{"formula": "α-cristobalite SiO2(101) slab with single (Q3) silanols at a coverage of 4.9 nm⁻²", "case": "adsorbed product of the step O-GeH3* + O3 → O-GeH2(OOOH)* (earlier: Ge2H6 binds at O-H and loses GeH3 as GeH4; GeH3 = germyl), coverage 0.61 × 10¹⁴ cm⁻²", "xc": "r2SCAN on r2SCAN+rVV10 geometries", "remark": "the product may have lower forms", "adsorbate-induced VL shift vs. the surface before adsorption [eV]": 0.06}
{"formula": "monoclinic HfO2", "sg": "P21/c", "case": "In on Hf's site next to Nb on Hf's site, charge -1, spin 1/2, about C1 symmetry, nucleus: In with 7 O at 2.12 to 2.39 Å, part of the defect, 3.84 Å from the atom with the most spin", "xc": "HSE06", "remark": "the isotropic part lacks core polarization", "Fermi contact hyperfine parameter a of ¹¹⁵In [MHz]": 88.7, "anisotropic ¹¹⁵In hyperfine interaction constant b (A∥ = a + 2b) [MHz]": 1.87}